Compound; Case; Theory; Remark; ¹⁷O C_Q [MHz]
InGaZnO4 (amorphous, low density, 5.24 g/cm³); "O atom (bonded to 1 Ga and 3 Zn; 3.07 Å from the defect) at an O vacancy holding two H (charge +2; as one H on metal and a hydroxyl; the missing O was bonded to 2 In and 2 Zn; nearest metals Zn at 1.9 Å, Zn at 2.0 Å, In at 2.3 Å, In at 2.7 Å and Ga at 3.5 Å)"; HSE06 on r2SCAN geometries; "such values missed their lab check; a learned potential made the glass; the sign means little, as η is near 1"; 3.14
amorphous indium-gallium oxide (3:1 In:Ga); "O atom (bonded to 2 In and 1 Ga; 3.65 Å from the defect) at interstitial H (charge -1; as a hydroxyl; nearest metals In at 2.6 Å, In at 2.8 Å, In at 2.8 Å, In at 2.9 Å and Ga at 3.0 Å)"; LAK on r2SCAN geometries; "such values missed their lab check; a learned potential made the glass; the structure isn't a minimum in HSE06; it may ionize in a larger cell; metals trap two of the electrons, and in HSE06 such forms are almost never as stable as charge +1; includes a lasting rearrangement of the glass"; 3.83
In-Ga-Zn oxide (amorphous, 2:1:2 metal atomic ratio); "O atom (bonded to 3 In and 1 Zn; 2.80 Å from the defect) at interstitial H (charge -1; as a hydroxyl; nearest metals Zn at 2.6 Å, In at 2.7 Å, In at 2.7 Å, In at 2.8 Å and Zn at 3.0 Å)"; HSE06 on r2SCAN geometries; "such values missed their lab check; a learned potential made the glass; metals trap two of the electrons, and in HSE06 such forms are almost never as stable as charge +1; includes a lasting rearrangement of the glass"; 2.87
amorphous Ga2O3; "O atom (bonded to 4 Ga; 3.70 Å from the defect) at interstitial H (charge +1; as a hydroxyl; nearest metals Ga at 2.4 Å, Ga at 2.6 Å, Ga at 2.6 Å, Ga at 3.1 Å and Ga at 3.4 Å)"; LAK on r2SCAN geometries; "such values missed their lab check; a learned potential made the glass; includes a lasting rearrangement of the glass"; -0.66